Calculated properties

MeSH adsorbed on amorphous SiO2 with 4.1 F per nm², molecularly adsorbed at 0.69 per nm² / rev-vdW-DF2//r²SCAN+rVV10 (remark: not checked against measurements; one small patch, and a learned potential made the glass; the surface is metastable, as it has a lower form) / adsorption energy (negative if bound) -0.34 eV
SiMe2Cl2 adsorbed on fluorinated monoclinic HfO2(-111), with 18.3 F per nm², molecularly adsorbed at 0.76 per nm² / rev-vdW-DF2//r²SCAN+rVV10 (remark: not checked against measurements; the surface is metastable, as it has a lower form) / adsorption energy (negative if bound) -0.44 eV
Hf(NEtMe)4 adsorbed on Si(100)-(2×1), with one H on each dimer atom, molecularly adsorbed at 0.42 per nm² / RPBE-D3//r²SCAN+rVV10 (remark: not checked against measurements) / adsorption energy (negative if bound) -0.64 eV
clean alpha-phase Al₂O₃(11̄02) substrate after NH₃ adsorption, molecularly adsorbed at 0.82 per nm² / HSE06-D3//r²SCAN+rVV10 / adsorption energy (negative if bound) -1.73 eV